Computed values

formula  case  theory  remark  result
gas-phase reaction AlH(CH$_{3}$O)(CH$_{3}$) + CH$_{3}$OH → AlH(CH$_{3}$O)$_{2}$ + CH$_{4}$  -  transition-state theory with Eckart tunneling on PBE0-D3(BJ)//ωB97X-D3(BJ)  the same calculation in ωB97M-V missed its lab check on rates; overstated, as the saddle lies below the reactants  log10 of the rate constant in cm³ molecule⁻¹ s⁻¹ (100 °C, high-pressure limit) -12.0; log10 of the rate constant in cm³ molecule⁻¹ s⁻¹ (200 °C, high-pressure limit) -12.5; log10 of the rate constant in cm³ molecule⁻¹ s⁻¹ (300 °C, high-pressure limit) -12.8; log10 of the rate constant in cm³ molecule⁻¹ s⁻¹ (400 °C, high-pressure limit) -13.0
gas-phase ligand exchange Al(CH3CH(CH3)O)(CH3)2 + SiCl(CH3)3 → Al(CH3CH(CH3)O)(CH3)Cl + Si(CH3)4  -  transition-state theory with Eckart tunneling on PW6B95-D3(BJ)//ωB97X-D3(BJ)  not checked against measurements  log10 of the rate constant in cm³ molecule⁻¹ s⁻¹ (100 °C, high-pressure limit) -27.4; log10 of the rate constant in cm³ molecule⁻¹ s⁻¹ (200 °C, high-pressure limit) -25.1; log10 of the rate constant in cm³ molecule⁻¹ s⁻¹ (300 °C, high-pressure limit) -23.6; log10 of the rate constant in cm³ molecule⁻¹ s⁻¹ (400 °C, high-pressure limit) -22.5
gas-phase reaction SiHCl$_{3}$ + PH$_{3}$ → PH$_{2}$SiHCl$_{2}$ + HCl  -  transition-state theory with Eckart tunneling on CCSD(T)//ωB97X-D3(BJ)  the same calculation in ωB97M-V missed its lab check on rates  log10 of the rate constant in cm³ molecule⁻¹ s⁻¹ (100 °C, high-pressure limit) -37.5; log10 of the rate constant in cm³ molecule⁻¹ s⁻¹ (200 °C, high-pressure limit) -32.3; log10 of the rate constant in cm³ molecule⁻¹ s⁻¹ (300 °C, high-pressure limit) -28.9; log10 of the rate constant in cm³ molecule⁻¹ s⁻¹ (400 °C, high-pressure limit) -26.5
gas-phase reaction SiCl$_{2}$(NH$_{2}$)$_{2}$ + NH$_{3}$ → SiCl(NH$_{2}$)$_{3}$ + HCl  -  transition-state theory with Eckart tunneling on r2SCAN-D4//ωB97X-D3(BJ)  the same calculation in ωB97M-V missed its lab check on rates  log10 of the rate constant in cm³ molecule⁻¹ s⁻¹ (100 °C, high-pressure limit) -14.5; log10 of the rate constant in cm³ molecule⁻¹ s⁻¹ (200 °C, high-pressure limit) -13.8; log10 of the rate constant in cm³ molecule⁻¹ s⁻¹ (300 °C, high-pressure limit) -13.6; log10 of the rate constant in cm³ molecule⁻¹ s⁻¹ (400 °C, high-pressure limit) -13.6
bimolecular oxidative-addition reaction between Rh(CH$_{2}$CHCH$_{2}$)(CO)$_{2}$(g) and GeH$_{4}$(g) producing RhH(CH$_{2}$CHCH$_{2}$)(GeH$_{3}$)(CO)$_{2}$(g)  -  transition-state theory with Eckart tunneling on PW6B95-D3(BJ)//ωB97X-D3(BJ)  the same calculation in ωB97M-V missed its lab check on rates; part of the path wasn't followed, so the barrier may be higher; may be far slower at low pressure  log10 of the rate constant in cm³ molecule⁻¹ s⁻¹ (100 °C, high-pressure limit) -16.6; log10 of the rate constant in cm³ molecule⁻¹ s⁻¹ (200 °C, high-pressure limit) -16.0; log10 of the rate constant in cm³ molecule⁻¹ s⁻¹ (300 °C, high-pressure limit) -15.6; log10 of the rate constant in cm³ molecule⁻¹ s⁻¹ (400 °C, high-pressure limit) -15.2
reaction GeH$_{4}$(g) + SiHCl$_{3}$(g) → GeH$_{3}$SiCl$_{3}$(g) + H$_{2}$(g)  -  transition-state theory with Eckart tunneling on r2SCAN-D4//ωB97X-D3(BJ)  not checked against measurements  log10 of the rate constant in cm³ molecule⁻¹ s⁻¹ (100 °C, high-pressure limit) -48.1; log10 of the rate constant in cm³ molecule⁻¹ s⁻¹ (200 °C, high-pressure limit) -40.9; log10 of the rate constant in cm³ molecule⁻¹ s⁻¹ (300 °C, high-pressure limit) -36.0; log10 of the rate constant in cm³ molecule⁻¹ s⁻¹ (400 °C, high-pressure limit) -32.6
the gas-phase protolysis InHF2 + H2 → InH2F + HF  -  transition-state theory with Eckart tunneling on r2SCAN-D4//ωB97X-D3(BJ)  the same calculation in ωB97M-V missed its lab check on rates  log10 of the rate constant in cm³ molecule⁻¹ s⁻¹ (100 °C, high-pressure limit) -21.2; log10 of the rate constant in cm³ molecule⁻¹ s⁻¹ (200 °C, high-pressure limit) -19.2; log10 of the rate constant in cm³ molecule⁻¹ s⁻¹ (300 °C, high-pressure limit) -17.8; log10 of the rate constant in cm³ molecule⁻¹ s⁻¹ (400 °C, high-pressure limit) -16.9
gas-phase reaction SiF$_{4}$ + HBr → SiBrF$_{3}$ + HF  -  transition-state theory with Eckart tunneling on r2SCAN-D4//ωB97X-D3(BJ)  the same calculation in ωB97M-V missed its lab check on rates  log10 of the rate constant in cm³ molecule⁻¹ s⁻¹ (100 °C, high-pressure limit) -33.1; log10 of the rate constant in cm³ molecule⁻¹ s⁻¹ (200 °C, high-pressure limit) -28.7; log10 of the rate constant in cm³ molecule⁻¹ s⁻¹ (300 °C, high-pressure limit) -25.8; log10 of the rate constant in cm³ molecule⁻¹ s⁻¹ (400 °C, high-pressure limit) -23.7
bimolecular oxidative-addition reaction between Ni(CO)$_{3}$(g) and PH$_{3}$(g) producing NiH(PH$_{2}$)(CO)$_{3}$(g)  -  transition-state theory with Eckart tunneling on ωB97M-V//ωB97X-D3(BJ)  this method missed its lab check on rates; a far lower saddle may exist; may be far slower at low pressure  log10 of the rate constant in cm³ molecule⁻¹ s⁻¹ (100 °C, high-pressure limit) -30.2; log10 of the rate constant in cm³ molecule⁻¹ s⁻¹ (200 °C, high-pressure limit) -26.6; log10 of the rate constant in cm³ molecule⁻¹ s⁻¹ (300 °C, high-pressure limit) -24.2; log10 of the rate constant in cm³ molecule⁻¹ s⁻¹ (400 °C, high-pressure limit) -22.5
the gas-phase protolysis SnH3(CH3) + H2 → SnH4 + CH4  -  transition-state theory with Eckart tunneling on CCSD(T)//ωB97X-D3(BJ)  the same calculation in ωB97M-V missed its lab check on rates; its basis overbinds saddles with such heavy atoms, so the barrier is probably too low  log10 of the rate constant in cm³ molecule⁻¹ s⁻¹ (100 °C, high-pressure limit) -50.4; log10 of the rate constant in cm³ molecule⁻¹ s⁻¹ (200 °C, high-pressure limit) -43.5; log10 of the rate constant in cm³ molecule⁻¹ s⁻¹ (300 °C, high-pressure limit) -38.2; log10 of the rate constant in cm³ molecule⁻¹ s⁻¹ (400 °C, high-pressure limit) -34.3
formation of V(BCl$_{2}$O)Cl$_{4}$ from VOCl$_{3}$ and BCl$_{3}$ via gas-phase addition  -  transition-state theory with Eckart tunneling on r2SCAN-D4//ωB97X-D3(BJ)  not checked against measurements; may be far slower at low pressure  log10 of the rate constant in cm³ molecule⁻¹ s⁻¹ (100 °C, high-pressure limit) -20.7; log10 of the rate constant in cm³ molecule⁻¹ s⁻¹ (200 °C, high-pressure limit) -19.6; log10 of the rate constant in cm³ molecule⁻¹ s⁻¹ (300 °C, high-pressure limit) -18.8; log10 of the rate constant in cm³ molecule⁻¹ s⁻¹ (400 °C, high-pressure limit) -18.3
formation of Pt(SiF$_{2}$CH$_{3}$)(CH$_{3}$)(CO)$_{2}$ from Pt(CH$_{3}$)$_{2}$(CO)$_{2}$ and SiF$_{2}$ via gas-phase insertion  -  transition-state theory with Eckart tunneling on ωB97M-V//ωB97X-D3(BJ)  this method missed its lab check on rates; may be far slower at low pressure  log10 of the rate constant in cm³ molecule⁻¹ s⁻¹ (100 °C, high-pressure limit) -17.8; log10 of the rate constant in cm³ molecule⁻¹ s⁻¹ (200 °C, high-pressure limit) -17.2; log10 of the rate constant in cm³ molecule⁻¹ s⁻¹ (300 °C, high-pressure limit) -16.8; log10 of the rate constant in cm³ molecule⁻¹ s⁻¹ (400 °C, high-pressure limit) -16.5
gas-phase silylation Co(EtCp)2 + SiH4 → Co(EtCp)(SiH3) + EtCpH  EtCpH: 1-ethylcyclopentadiene  transition-state theory with Eckart tunneling on ωB97M-V//ωB97X-D3(BJ)  not checked against measurements; part of the path wasn't followed, so the barrier may be higher; needs a change of spin, so may be far slower  log10 of the rate constant in cm³ molecule⁻¹ s⁻¹ (100 °C, doublet path, high-pressure limit) -33.7; log10 of the rate constant in cm³ molecule⁻¹ s⁻¹ (200 °C, doublet path, high-pressure limit) -29.4; log10 of the rate constant in cm³ molecule⁻¹ s⁻¹ (300 °C, doublet path, high-pressure limit) -26.7; log10 of the rate constant in cm³ molecule⁻¹ s⁻¹ (400 °C, doublet path, high-pressure limit) -24.7
gas-phase protolysis Rh(C2H4)2(acac) + N2H4 → Rh(NH2NH)(C2H4)2 + Hacac  Hacac: acetylacetone (enol), acac: acetylacetonate  transition-state theory with Eckart tunneling on PBE0-D3(BJ)//ωB97X-D3(BJ)  the same calculation in ωB97M-V missed its lab check on rates; a lower saddle may exist; another path may be far faster  log10 of the rate constant in cm³ molecule⁻¹ s⁻¹ (100 °C, high-pressure limit) -26.8; log10 of the rate constant in cm³ molecule⁻¹ s⁻¹ (200 °C, high-pressure limit) -24.2; log10 of the rate constant in cm³ molecule⁻¹ s⁻¹ (300 °C, high-pressure limit) -22.4; log10 of the rate constant in cm³ molecule⁻¹ s⁻¹ (400 °C, high-pressure limit) -21.2
gas-phase silylation Mo((CH3)3CN)2Cl2 + SiH4 → Mo((CH3)3CN)2(SiH3)Cl + HCl  -  transition-state theory with Eckart tunneling on PBE0-D3(BJ)//ωB97X-D3(BJ)  not checked against measurements  log10 of the rate constant in cm³ molecule⁻¹ s⁻¹ (100 °C, high-pressure limit) -29.8; log10 of the rate constant in cm³ molecule⁻¹ s⁻¹ (200 °C, high-pressure limit) -26.3; log10 of the rate constant in cm³ molecule⁻¹ s⁻¹ (300 °C, high-pressure limit) -24.0; log10 of the rate constant in cm³ molecule⁻¹ s⁻¹ (400 °C, high-pressure limit) -22.3
gas-phase reaction SiHClF$_{2}$ + HF → SiHF$_{3}$ + HCl  -  transition-state theory with Eckart tunneling on ωB97M-V//ωB97X-D3(BJ)  this method missed its lab check on rates  log10 of the rate constant in cm³ molecule⁻¹ s⁻¹ (100 °C, high-pressure limit) -27.0; log10 of the rate constant in cm³ molecule⁻¹ s⁻¹ (200 °C, high-pressure limit) -24.1; log10 of the rate constant in cm³ molecule⁻¹ s⁻¹ (300 °C, high-pressure limit) -22.2; log10 of the rate constant in cm³ molecule⁻¹ s⁻¹ (400 °C, high-pressure limit) -20.8
formation of Rh(PF$_{3}$)$_{4}$ and HCl from RhH(PF$_{3}$)$_{4}$ and a free Cl atom via gas-phase abstraction  -  transition-state theory with Eckart tunneling on r2SCAN-D4//ωB97X-D3(BJ)  not checked against measurements; in ωB97M-V at 300 °C it's limited by collisions, so only an upper bound; overstated, as the saddle lies below the reactants  log10 of the rate constant in cm³ molecule⁻¹ s⁻¹ (100 °C, high-pressure limit) -9.4; log10 of the rate constant in cm³ molecule⁻¹ s⁻¹ (200 °C, high-pressure limit) -9.4; log10 of the rate constant in cm³ molecule⁻¹ s⁻¹ (300 °C, high-pressure limit) -9.3; log10 of the rate constant in cm³ molecule⁻¹ s⁻¹ (400 °C, high-pressure limit) -9.3
the gas-phase ligand exchange Ta(CH3)3Cl2 + SiH3N(CH3)2 → Ta(N(CH3)2)(CH3)3Cl + SiH3Cl  -  transition-state theory with Eckart tunneling on PW6B95-D3(BJ)//ωB97X-D3(BJ)  not checked against measurements  log10 of the rate constant in cm³ molecule⁻¹ s⁻¹ (100 °C, high-pressure limit) -26.5; log10 of the rate constant in cm³ molecule⁻¹ s⁻¹ (200 °C, high-pressure limit) -24.3; log10 of the rate constant in cm³ molecule⁻¹ s⁻¹ (300 °C, high-pressure limit) -22.9; log10 of the rate constant in cm³ molecule⁻¹ s⁻¹ (400 °C, high-pressure limit) -21.8
gas-phase reaction MoCl$_{2}$F$_{4}$ + HCl → MoCl$_{3}$F$_{3}$ + HF  -  transition-state theory with Eckart tunneling on CCSD(T)//ωB97X-D3(BJ)  the same calculation in ωB97M-V missed its lab check on rates; its basis overbinds saddles with such heavy atoms, so the barrier is probably too low  log10 of the rate constant in cm³ molecule⁻¹ s⁻¹ (100 °C, high-pressure limit) -26.1; log10 of the rate constant in cm³ molecule⁻¹ s⁻¹ (200 °C, high-pressure limit) -23.5; log10 of the rate constant in cm³ molecule⁻¹ s⁻¹ (300 °C, high-pressure limit) -21.7; log10 of the rate constant in cm³ molecule⁻¹ s⁻¹ (400 °C, high-pressure limit) -20.4
gas-phase protolytic ligand exchange between TiI₄ and CH₃C(O)OH forming Ti(CH₃C(O)O)I3 and HI  -  transition-state theory with Eckart tunneling on PBE0-D3(BJ)//ωB97X-D3(BJ)  the same calculation in ωB97M-V missed its lab check on rates  log10 of the rate constant in cm³ molecule⁻¹ s⁻¹ (100 °C, high-pressure limit) -16.7; log10 of the rate constant in cm³ molecule⁻¹ s⁻¹ (200 °C, high-pressure limit) -16.1; log10 of the rate constant in cm³ molecule⁻¹ s⁻¹ (300 °C, high-pressure limit) -15.8; log10 of the rate constant in cm³ molecule⁻¹ s⁻¹ (400 °C, high-pressure limit) -15.5
gas-phase reaction AlH(CH$_{3}$)Cl + HCl → AlHCl$_{2}$ + CH$_{4}$  -  transition-state theory with Eckart tunneling on CCSD(T)//ωB97X-D3(BJ)  the same calculation in ωB97M-V missed its lab check on rates  log10 of the rate constant in cm³ molecule⁻¹ s⁻¹ (100 °C, high-pressure limit) -15.7; log10 of the rate constant in cm³ molecule⁻¹ s⁻¹ (200 °C, high-pressure limit) -15.1; log10 of the rate constant in cm³ molecule⁻¹ s⁻¹ (300 °C, high-pressure limit) -14.8; log10 of the rate constant in cm³ molecule⁻¹ s⁻¹ (400 °C, high-pressure limit) -14.5
formation of Al(CH$_{3}$CH)(C$_{2}$H$_{5}$)$_{2}$ and NH$_{3}$ from Al(C$_{2}$H$_{5}$)$_{3}$ and NH$_{2}$ via gas-phase abstraction  -  transition-state theory with Eckart tunneling on PBE0-D3(BJ)//ωB97X-D3(BJ)  in ωB97M-V at 300 °C it's limited by collisions, so only an upper bound; overstated, as the saddle lies below the reactants  log10 of the rate constant in cm³ molecule⁻¹ s⁻¹ (100 °C, high-pressure limit) -9.2; log10 of the rate constant in cm³ molecule⁻¹ s⁻¹ (200 °C, high-pressure limit) -9.2; log10 of the rate constant in cm³ molecule⁻¹ s⁻¹ (300 °C, high-pressure limit) -9.1; log10 of the rate constant in cm³ molecule⁻¹ s⁻¹ (400 °C, high-pressure limit) -9.1
bimolecular oxidative-addition reaction between Pt(CH$_{3}$)$_{2}$(CO)(g) and CH$_{3}$OH(g) producing PtH(CH$_{3}$O)(CH$_{3}$)$_{2}$(CO)(g)  -  transition-state theory with Eckart tunneling on CCSD(T)//ωB97X-D3(BJ)  the same calculation in ωB97M-V missed its lab check on rates; may be far slower at low pressure; its basis overbinds saddles with such heavy atoms, so the barrier is probably too low  log10 of the rate constant in cm³ molecule⁻¹ s⁻¹ (100 °C, high-pressure limit) -28.3; log10 of the rate constant in cm³ molecule⁻¹ s⁻¹ (200 °C, high-pressure limit) -25.4; log10 of the rate constant in cm³ molecule⁻¹ s⁻¹ (300 °C, high-pressure limit) -23.4; log10 of the rate constant in cm³ molecule⁻¹ s⁻¹ (400 °C, high-pressure limit) -22.0
gas-phase metathesis of SiH(CH$_{3}$)$_{3}$ with SiH$_{3}$N(CH$_{3}$)$_{2}$ yielding SiH(CH$_{3}$)$_{2}$(N(CH$_{3}$)$_{2}$) and SiH$_{3}$CH$_{3}$  -  transition-state theory with Eckart tunneling on ωB97M-V//ωB97X-D3(BJ)  not checked against measurements  log10 of the rate constant in cm³ molecule⁻¹ s⁻¹ (100 °C, high-pressure limit) -42.8; log10 of the rate constant in cm³ molecule⁻¹ s⁻¹ (200 °C, high-pressure limit) -37.2; log10 of the rate constant in cm³ molecule⁻¹ s⁻¹ (300 °C, high-pressure limit) -33.6; log10 of the rate constant in cm³ molecule⁻¹ s⁻¹ (400 °C, high-pressure limit) -31.0